DFT results

According to DFT-PBEsol, O substituting for F (6-fold site) in Rb3NiF7 in P4/mbm (1 in 28) has a net magnetic moment of the simulation cell (spin only) of 1 μ_B.

At the vdW-DF2 level, a cerium-on-barium substitution (Ce_Ba) in K2NiF4-type Ba2ZrO4 (1 in 10) (remark: doubtful: the moment doesn't fit the electron count, so bands are partly filled on this k-mesh) shows a net magnetic moment of the simulation cell (spin only) of 1.139 μ_B and a maximum local spin moment of 1.003 μ_B.

According to WC, a tellurium-on-sulfur substitution (Te_S) (2-fold site) in RbFeS2 in #12 (1 in 20) has a net magnetic moment of the simulation cell (spin only) of 0.000 μ_B and a maximum local spin moment of 2.458 μ_B.

At the mBJ level, Ge substituting for Al in ScAlO3 perovskite in Pnma (25% Ge) shows a net magnetic moment of the simulation cell (spin only) of 1 μ_B and a maximum local spin moment of 0.456 μ_B.

At the DFT-r2SCAN level, a hafnium-on-vanadium substitution (Hf_V) in Na3VF6 in #14 (1 in 4) shows a net magnetic moment of the simulation cell (spin only) of 7 μ_B and a maximum local spin moment of 1.929 μ_B.

According to DFT-HSE06, a neutral iridium vacancy defect (Vac_Ir) (next to 1 Fe, 7 Ir and 4 Ru) in RuFeIr4 in #47 (36-atom cell) (remark: doubtful) has a net magnetic moment of the simulation cell (spin only) of 19.83 μ_B.

According to DFT-r2SCAN, a vanadium-on-titanium substitution in LiNbO3-type ZnTiO3 in #161 (1 in 8) has a net magnetic moment of the simulation cell (spin only) of 1 μ_B and a maximum local spin moment of 0.851 μ_B.

At the DFT (LDA) level, Ge substituting for Ga (site 2 of 4) in In4Ga4SeTe7 in Pm (1 in 8) (remark: doubtful: the moment doesn't fit the electron count, so bands are partly filled on this k-mesh) shows a net magnetic moment of the simulation cell (spin only) of 0.618 μ_B and a maximum local spin moment of 0.103 μ_B.

At the DFT-PBEsol level, a chromium-on-molybdenum substitution (Cr_Mo) in Nb2MoSi2 in #127 (1 in 6) (remark: doubtful) shows a net magnetic moment of the simulation cell (spin only) of 1.136 μ_B.

At the DFT-PBEsol level, a manganese-on-cobalt substitution (Mn_Co) in FeCoNiAl in #216 (1 in 8) (remark: doubtful) shows a net magnetic moment of the simulation cell (spin only) of 35.01 μ_B.

According to DFT-r2SCAN, a bismuth-on-germanium substitution (Bi_Ge) in Ge3Si3N8 in #146 (1 in 6) has a net magnetic moment of the simulation cell (spin only) of 0.999 μ_B and a maximum local spin moment of 0.229 μ_B.

According to DFT-PBEsol, P substituting for O (4-fold site) in orthorhombic LaInO3 in Pnma (1 in 24) has a net magnetic moment of the simulation cell (spin only) of 1 μ_B and a maximum local spin moment of 0.420 μ_B.

At the DFT-PBEsol level, a neutral chromium vacancy defect (Vac_Cr) in La2ZnCrO6 in #148 (40-atom cell) shows a net magnetic moment of the simulation cell (spin only) of 2 μ_B and a maximum local spin moment of 0.663 μ_B.

According to DFT-r2SCAN, a gold-on-titanium substitution (Au_Ti) in TiS3 in #11 (1 in 8) has a net magnetic moment of the simulation cell (spin only) of 1 μ_B and a maximum local spin moment of 0.194 μ_B.

At the LDA+U level, a manganese-on-lithium substitution (Mn_Li) (site 1 of 3) in Li7TaO6 in #146 (1 in 14) shows a net magnetic moment of the simulation cell (spin only) of 4 μ_B and a maximum local spin moment of 4.221 μ_B.

At the mBEEF level, a magnesium-on-hafnium substitution (Mg_Hf) in monoclinic HfO2 in #14 (1 in 8) shows a net magnetic moment of the simulation cell (spin only) of 2 μ_B and a maximum local spin moment of 0.574 μ_B.